Computed values

When Mg2HfZrRh2Ga2 [P-4m2] (P-4m2 order with 67% unlike pairs) is calculated with r²SCAN+rVV10, the density of states within about 0.4 eV of the Fermi level is 0.503 states/eV per atom. When LiMoO4Rb [P63, hexagonal] is calculated with DFT-HSE06, the calculated band gap is 6.22 eV. When AgCl6RbSi [P312, trigonal] is calculated with DFT (LDA) (remark: without LO-TO splitting), the highest zone-center phonon is 422 cm⁻¹. When Co7Mo6 [R-3m, rhombohedral] (uniaxial strain ∥ [0001]: +2.4%, transverse dimensions constant) is calculated with EAM (force field), the energy relative to the unstrained cell is 5.824 meV/atom and the uniaxial stress, positive in tension is 5.555 GPa. When Al5Mo [P321, trigonal] is calculated with r²SCAN-L (remark: doubtful: it includes the strain energy of another functional's geometry), the formation energy is -0.26 eV per atom. When Br6CdSn [R-3, rhombohedral] (cell parameters taken from CdOsBr6) is calculated with DFT-PBEsol, the median energy of the optical transitions is 5.713 eV. When ClNa [R3m, rhombohedral] (cell parameters taken from AgCl) is calculated with DFT-PBEsol, the electron effective mass is 0.45 electron masses. When SrSc2HfO6 [R-3] is calculated with LAK, the formation energy is -3.67 eV per atom. We ran HISS on BrIrO [Pmmn, orthorhombic] and found that its calculated smallest direct gap is 2.928 eV. We ran DFT-r2SCAN on F7Mn3Tl [Imma, orthorhombic] and found that its magnetic moment is 0.00 μB per atom. When half-Heusler BiNiY (under biaxial strain of -1% in the (001) plane) is calculated with DFT-PBEsol (remark: without LO-TO splitting), the highest zone-center phonon is 192 cm⁻¹. When Ti2MoN3 [Immm] (at 12 GPa) is calculated with AM05, the calculated band gap is 0.00 eV. In experiments on GeO2 (P42/mnm), the band gap is 4.68 eV (rutile). When rutile GeO2 [P42/mnm, tetragonal] is calculated with B3PW91, the calculated band gap is 3.47 eV. We ran DFT-HSE06 on HfN3Sc2 [P-3m1, trigonal] and found that its density of states within about 0.2 eV of the Fermi level is 0.144 states/eV per atom. When cubic perovskite O3SiSr (under biaxial strain of -1.5% in the (001) plane) is calculated with rSCAN (remark: doubtful), the hole mass (harmonic mean over directions) is 0.928 m_e. When gamma-O5Ti3 [C2/c, monoclinic] (under uniaxial strain of -1.2% in the [100] direction) is calculated with PBEsol+DMFT, the largest lasting moment of a d shell in the paramagnet is 0.533 μB, the largest instantaneous moment of a d shell is 1.372 μB and the mass enhancement of the quasiparticles is 1.627. When CrFe2Ru [P4/mmm, tetragonal] is calculated with revTPSS (remark: doubtful), the formation energy is 0.09 eV per atom. We ran PET-MAD-S 1.6 (machine-learned potential) on At2Zn [I-42d, tetragonal] (remark: doubtful: it relaxed to a cell whose proportions differ from the given one's by over 8%) and found that its formation energy is -0.71 eV per atom. When Al4Ni [I4/m, tetragonal] (under biaxial strain of +2.4% in the (001) plane) is calculated with EAM (force field), the energy relative to the unstrained cell is 4.276 meV/atom and the mean in-plane stress, positive in tension is 1.920 GPa. We ran rVV10 on V2MoSeTe5 [Cm] and found that its formation energy is -0.25 eV per atom. When FeHf2N [P63/mmc, hexagonal] is calculated with DFT-PBEsol, the density of states within about 0.2 eV of the Fermi level is 0.433 states/eV per atom, the spin polarisation near the Fermi level is -2.13 %, the largest spin moment on one atom is 0.988 μB and the orbital moment of the most magnetic element is 0.007 μB. When C6H6IP [P21/m, monoclinic] (under uniaxial strain of -2.4% in the [010] direction) is calculated with DFT (LDA), the electron effective mass is 1.33 electron masses. When CdHg4PbSe2Te4 [C2, monoclinic] is calculated with DFT (LDA) (remark: doubtful: it includes the strain energy of another functional's geometry), the formation energy is -0.11 eV per atom. We ran DFT-PBEsol on AgIn6NiPd4 [I4/mmm, tetragonal] and found that its formation energy is -0.35 eV per atom.